Simulation summary

When Ba3PtPo2 (space group P-3m1) is calculated with r²SCAN+rVV10, the atomic volume is 40.6 A^3/atom.

We ran HSE06 on KCaBi (space group F-43m, No. 216) and found that its calculated minimum direct band gap is 1.48 eV.

We ran GW (G0W0@HSE06) on B4 MgSe and found that its calculated energy band gap is 4.78 eV. Experimentally, MgSe (zinc blende, F-43m) has a band gap of 4.05 eV (300 K).

When cubic Cs₂TiI₆ is calculated with an optimally tuned hybrid (PBE-based, with a spin-orbit correction), the calculated lowest direct band gap minus fundamental band gap from the optimally tuned hybrid is 0.05 eV.

When CsTlCdCl4 (space group P21/m) is calculated with HSE06, the calculated energy band gap is 4.83 eV.

When Zr₄Rh₅Sn₄ (space group P-43m, No. 215) is calculated with r²SCAN, the maximum local magnetic moment is 0.38 Bohr magnetons, the volume magnetization μ_0M is 0.04 T, the absolute value of the spin polarization at E_F is 9 % and the energetic preference for ferromagnetism over the lowest-lying alternative ordering is 6 meV per magnetic atom.

When SrRhP (space group P6₃/mmc, No. 194) is calculated with PBEsol, the magnetic moment per atom is 0.00 Bohr magnetons per atom.

We ran HSE06 on LaPdSb (space group F-43m) and found that its calculated energy band gap is 0.60 eV.